Simulation summary

formula	space group	method	average distance from Hg to its 4 nearest neighbors [Å]
cadmium mercury telluride (Cd₂HgTe₃)	Pm	r2SCAN	2.848